Formula; Symmetry; Case; Theory; Remark; Fault energy per unit area [mJ/m²]
zinc sulfide (ZnS); F4̄3m, cubic; extrinsic stacking fault (ESF) on (111); HSE06 on r2SCAN geometries; not checked against measurements; 5.1
Hf; P63/mmc; coherent twin boundary on (10-11); RPBE on r2SCAN geometries; not checked against measurements; 169
indium phosphide (InP); F4̄3m, cubic; hexagonal stacking band of 4 layers on (111), both interfaces combined; HSE06 on r2SCAN geometries; not checked against measurements; 35.7
indium arsenide (InAs); F4̄3m, cubic; CTB on (111), rotational twin, free-hole concentration 10×10²⁰ cm⁻³; DFT (r2SCAN); not checked against measurements; 14.6
SiC; F-43m; coherent twin boundary on (111), a rotation twin, under 3% tensile strain along the plane's normal, counting the work against that constant stress; DFT (r2SCAN); not checked against measurements; -14.1
AlSb; F-43m; inclusion of four hexagonally stacked layers on (111), both faces together; LDA on r2SCAN geometries; not checked against measurements; 50.3